Calculated properties

compound; case; method; remark; result
Co substituting for Ni at the Σ5 (310)[001] symmetric tilt grain boundary in CsCl-type NiAl; one solute atom per 0.78 nm²; RPBE; not checked against measurements; segregation energy at the most stable site, relative to a substitutional site in bulk NiAl (negative = favorable segregation) 0.02 eV
P_Ni at the NiAl(110)//Ru(0001) CSL interface; substituting on the most compressed Ni site, one solute atom per 0.93 nm², matched at 8:15 surface cells, rotated by 30°, Ru strained by -0.2% and -2.2%; DFT (r2SCAN); "not checked against measurements; an idealized interface, with no sites tried inside the Ru"; E_seg vs. substitutional solute in bulk NiAl (E_seg < 0: segregation favored) -0.19 eV
Cu substitution for Al at the coincidence-lattice interface between NiAl(110) and O-terminated α-quartz SiO2(0001); substituting on the most open Al site, one solute atom per 1.74 nm², matched at 15:8 surface cells, rotated by 30°, SiO2 strained by 2.9% and 0.8%; DFT (r2SCAN); "not checked against measurements; an idealized interface, with no sites tried inside the SiO2; the partner has distorted"; E_seg vs. substitutional solute in bulk NiAl (E_seg < 0: segregation favored) 0.22 eV